Computed values

crystal & theory & remark & result \\
\hline
an adatom of Ag on free-standing monolayer h-BN & HSE06 & - & ground-state charge for electron chemical potential at midgap 0.00 e; stable charge state, max. 1 e; lower limit of the stable charge-state range -1 e \\
single Pt atom adsorbed on a free-standing β-arsenene monolayer & dielectric-dependent range-separated hybrid r2SCAN & a charge is only barely stable & ground-state charge for electron chemical potential at midgap 0.00 e; stable charge state, max. 1 e; lower limit of the stable charge-state range -2 e \\
Se-site As in free-standing 2H-MoSe2 single layer & HSE06 & - & ground-state charge for electron chemical potential at midgap -1 e; stable charge state, max. 0.00 e; lower limit of the stable charge-state range -1 e \\
H-adatom-decorated Ta_Mo in isolated 1L 2H-MoS2 & dielectric-dependent range-separated hybrid r2SCAN & - & ground-state charge for electron chemical potential at midgap 0.00 e; stable charge state, max. 1 e; lower limit of the stable charge-state range -1 e \\
N on S's site in free-standing monolayer 1T-ZrS2 & dielectric-dependent range-separated hybrid r2SCAN & a charge is only barely stable & ground-state charge for electron chemical potential at midgap -1 e; stable charge state, max. 2 e; lower limit of the stable charge-state range -1 e \\
adatom of Se on free-standing monolayer WSe2 (2H) under 2% biaxial compression & r2SCAN+rVV10 & - & ground-state charge for electron chemical potential at midgap 0.00 e \\
H_P in single-layer phosphorene without substrate & rev-vdW-DF2 & - & ground-state charge for electron chemical potential at midgap 0.00 e \\
free-standing 2H-WS2 monolayer with an adsorbed Mo atom & dielectric-dependent range-separated hybrid r2SCAN & a charge is only barely stable & ground-state charge for electron chemical potential at midgap 1 e; stable charge state, max. 1 e; lower limit of the stable charge-state range -1 e \\
Te-site NO substitutional in a freestanding trigonal-prismatic (2H) MoTe2 monolayer & rev-vdW-DF2 & - & ground-state charge for electron chemical potential at midgap 0.00 e \\
single gold atom adsorbed on a suspended InSe monolayer & dielectric-dependent range-separated hybrid r2SCAN & - & ground-state charge for electron chemical potential at midgap 1 e; stable charge state, max. 1 e; lower limit of the stable charge-state range -1 e \\
Sn replacing one Ge atom in isolated 1L puckered GeS & dielectric-dependent range-separated hybrid r2SCAN & - & ground-state charge for electron chemical potential at midgap 0.00 e; exclusively stable charge state 0.00 e \\
H on Se's site in free-standing monolayer 1T-ZrSe2 & rev-vdW-DF2 & - & ground-state charge for electron chemical potential at midgap 1 e \\
an adatom of W on free-standing monolayer WSi2N4 & HSE06 & - & ground-state charge for electron chemical potential at midgap 0.00 e; stable charge state, max. 1 e; lower limit of the stable charge-state range -1 e \\
an adatom of Al on free-standing monolayer 1T-SnSe2 & dielectric-dependent range-separated hybrid r2SCAN & - & ground-state charge for electron chemical potential at midgap 1 e; stable charge state, max. 1 e; lower limit of the stable charge-state range 0.00 e \\
O on an outer site of N in free-standing monolayer MoSi2N4 & rev-vdW-DF2 & - & ground-state charge for electron chemical potential at midgap 1 e \\
Pt_i (intralayer) in free-standing monolayer 1T-PtS2 & dielectric-dependent range-separated hybrid r2SCAN & a further charge may be stable & ground-state charge for electron chemical potential at midgap 0.00 e; stable charge state, max. 1 e; lower limit of the stable charge-state range -1 e \\
C on S's site in free-standing monolayer PdS2 (pentagonal) & HSE06 & - & ground-state charge for electron chemical potential at midgap 0.00 e; exclusively stable charge state 0.00 e \\
N_Se in free-standing monolayer Janus 2H-WSSe & r2SCAN+rVV10 & - & ground-state charge for electron chemical potential at midgap -1 e \\
S_Se in free-standing monolayer Janus 2H-MoSSe & dielectric-dependent range-separated hybrid r2SCAN & - & ground-state charge for electron chemical potential at midgap 0.00 e; exclusively stable charge state 0.00 e \\
Ni_i (within the layer) in free-standing single-layer GaSe & r2SCAN+rVV10 & - & ground-state charge for electron chemical potential at midgap 0.00 e \\
(CH)_S defect in isolated 1L 1T-HfS2 & r2SCAN+rVV10 & - & ground-state charge for electron chemical potential at midgap -1 e \\
I on S's site in free-standing monolayer 1T-SnS2 & rev-vdW-DF2 & - & ground-state charge for electron chemical potential at midgap 1 e \\
O_Se substitutional impurity in unsupported 2D penta-PdSe2 & HSE06 & - & ground-state charge for electron chemical potential at midgap 0.00 e; exclusively stable charge state 0.00 e \\